Simulation summary

When EtOH adsorbate on bare TaC(100) (coverage 0.78 per nm², intact) is calculated with r2SCAN+rVV10, the minimum O-Ta distance between adsorbate O and surface Ta is 2.29 Å and the largest C-O bond length change, adsorbed minus free molecule is 0.022 Å.